First-principles data

1. gas-phase electron-impact dissociative ionization OsO$_4$ + e⁻ → O⁺ + OsO$_3$ + 2e⁻: ωB97M-V//ωB97X-D3(BJ) (remark: not checked against measurements) thermochemical threshold E$_{th}$(0 K) 17.85 eV
2. elementary step C$_2$H$_5$* + * → C$_2$H$_4$* + H* on Mo$_3$Si(110) with Si termination: harmonic transition-state theory on RPBE//rev-vdW-DF2 log10 k$_f$(200 °C) in s⁻¹ -0.7, log10 k$_f$(300 °C) in s⁻¹ 1.5, log10 k$_f$(400 °C) in s⁻¹ 3.1, log10 k$_b$ (s⁻¹ per site, unit coverages) at 300 °C 10.0